Simulation summary

a short-circuited Pt(001)/PbTiO₃(001)/Pt(001) capacitor with a tetragonal P4mm film (13 cation planes thick, ending in TiO2, fcc Pt strained to fit the film, abrupt single-domain model, at the interface that the polarization points toward) was studied in r²SCAN+rVV10 (remark: not checked against measurements), where its areal number density of film O to electrode Pt contacts equals 13.3 per nm², its smallest interatomic separation between film-side O and electrode-side Pt equals 2.42 Å, its average O–Pt contact length (O in the film, Pt in the electrode) equals 2.42 Å, its areal number density of film Ti to electrode Pt contacts equals 26.6 per nm², its smallest interatomic separation between film-side Ti and electrode-side Pt equals 2.81 Å and its average Ti–Pt contact length (Ti in the film, Pt in the electrode) equals 2.81 Å.
a shorted capacitor of tetragonal (P4mm) BaTiO3 (001) between Pt(001) electrodes (17 cation planes thick, ending in TiO2, fcc Pt strained to fit the film, abrupt single-domain model, at the interface that the polarization points toward) was studied in r²SCAN+rVV10 (remark: not checked against measurements), where its areal number density of film O to electrode Pt contacts equals 12.7 per nm², its smallest interatomic separation between film-side O and electrode-side Pt equals 2.14 Å, its average O–Pt contact length (O in the film, Pt in the electrode) equals 2.14 Å, its areal number density of film Ti to electrode Pt contacts equals 25.4 per nm², its smallest interatomic separation between film-side Ti and electrode-side Pt equals 2.83 Å and its average Ti–Pt contact length (Ti in the film, Pt in the electrode) equals 2.83 Å.
a shorted capacitor of tetragonal (P4mm) KNbO3 (001) between Pt(001) electrodes (17 cation planes thick, ending in KO, fcc Pt strained to fit the film, abrupt single-domain model, at the interface that the polarization points away from) was studied in r²SCAN+rVV10 (remark: not checked against measurements), where its areal number density of film O to electrode Pt contacts equals 6.3 per nm², its smallest interatomic separation between film-side O and electrode-side Pt equals 1.99 Å, its average O–Pt contact length (O in the film, Pt in the electrode) equals 1.99 Å, its areal number density of film K to electrode Pt contacts equals 31.7 per nm², its smallest interatomic separation between film-side K and electrode-side Pt equals 2.79 Å and its average K–Pt contact length (K in the film, Pt in the electrode) equals 3.48 Å.